First-principles data

We ran r²SCAN+D3(BJ) on monoclinic As1 Hf4 P1 Te4 [C2/m] and found that its calculated band-gap energy is 0.00 eV.
When BaCu2O2 [I41/amd] is calculated with DSH+SOC, the calculated band-gap energy is 3.40 eV.
We ran DFT (LDA) on D022 vanadium trialuminide (ε = +1.6% along [100], all other strain components zero) and found that its calculated band-gap energy is 0.00 eV.
We ran DFT-HSE06 on tetragonal Al3 As2 Cu1 Se2 [P-4m2] and found that its calculated band-gap energy is 2.07 eV.
We ran PBE0 on monoclinic As2 Cs2 Ga2 O1 [C2/m] and found that its calculated band-gap energy is 2.35 eV.
We ran GW (G0W0 from HSE06) on rhombohedral Cs1 Se1 Te1 Y1 [R3m] and found that its calculated band-gap energy is 2.88 eV.
We ran DFT-r2SCAN on InAl6N7 [R3m] and found that its calculated band-gap energy is 1.78 eV.
When monoclinic Al4 Sc3 Si4 Y1 [Cm] is calculated with DFT (LDA), the calculated band-gap energy is 0.00 eV.